First-principles data

According to HSE, a Mn dopant on a Hf site in ordered Hf0.5Zr0.5O2 in No. 7 (ordered alloy, lowest-energy configuration for each charge state) (remark: the supercell may bias an open shell's anisotropy; not checked against measurements) has a thermodynamic transition level ε(0/-1) relative to the valence band maximum at a hydrostatic volumetric strain of -1.5% of 1.834 eV, a thermodynamic transition level ε(0/-1) relative to the valence band maximum at a hydrostatic volumetric strain of +1.5% of 1.785 eV, an ε(0/-1) − E_VBM at -2% biaxial (001) strain of 1.776 eV, an ε(0/-1) − E_VBM at +2% biaxial (001) strain of 1.904 eV, a (0/-1) charge transition level above the VBM at -1% strain under uniaxial stress along [100] of 1.761 eV and a (0/-1) charge transition level above the VBM at +1% strain under uniaxial stress along [100] of 1.856 eV.

At the HSE level, Zr3O in No. 182 (cell and coordinates from the r²SCAN meta-GGA) shows a resistivity–mean free path product for transport along a, constant-λ approximation of 39.6 ×10⁻¹⁶ Ω m², a ρλ along the c axis at constant λ of 12.2 ×10⁻¹⁶ Ω m² and a resistivity-mean free path product ρλ in the constant-λ approximation (from the orientationally averaged conductivity) of 22.6 ×10⁻¹⁶ Ω m².